* 4H-SiC(0001), with one H on each top Si atom, reaction Si-H* + MoO2Cl2 → Si-Cl* + MoHO2Cl, 0.98 nm² cell: r2SCAN+rVV10 (remark: on the hexagonally stacked one of this polytype's two terraces) Bader partial charge on the reacting Si atom in the transition-state structure 2.74 e, Bader partial charge on the reacting H atom in the transition-state structure -0.51 e, Bader partial charge on the reacting Mo atom in the transition-state structure 2.40 e, Bader partial charge on the reacting Cl atom in the transition-state structure -0.61 e
* amorphous SiO2 surface bearing 4.1 OH groups per nm², reaction OH* + toluidine → C7H8N* + H2O (toluidine = p-toluidine), 1.45 nm² supercell: r2SCAN+rVV10 (remark: one patch of a glass that a learned potential made; the slab has a lower form) Bader partial charge on the reacting Si atom in the transition-state structure 3.32 e, Bader partial charge on the reacting O atom in the transition-state structure -1.27 e, Bader partial charge on the reacting N atom in the transition-state structure -1.47 e, Bader partial charge on the reacting H atom in the transition-state structure 0.56 e
* (0001) face of beta-Si3N4 carrying 6.0 silicon-hydrogen bonds and 6.0 NH groups per square nanometre, reaction RuO4 → RuO4(H)* (in which the surface's Si-H bond parts, with what it took from the surface in brackets), 1.50 nm² supercell: r2SCAN+rVV10 Bader partial charge on the reacting Si atom in the transition-state structure 3.02 e, Bader partial charge on the reacting H atom in the transition-state structure -0.28 e